Calculated properties

1. trivalent silicon defect (neighbors: 2 Ge + 1 O) near the interface of Si-lattice-matched strained Si₀.₇₅Ge₀.₂₅(001) with a HfO₂-on-SiO₂ dielectric, 0.4 Å into the Si0.75Ge0.25 from interface 4, the lower (001) face of Si0.75Ge0.25 against SiO2, total charge 0, reaction: among the atoms of Si-H + HCl, a step that breaks Si-H, O-H and Hf-Cl and forms Si-Cl and H-H: HSE06 + transition-state theory with a kT/h prefactor (remark: one path at one site in one model; a more direct path may be much lower; not checked against measurements) log10 of the ZPE-corrected forward rate constant in s⁻¹ at 125 °C -14.1, log10 of the ZPE-corrected forward rate constant in s⁻¹ at 400 °C -2.9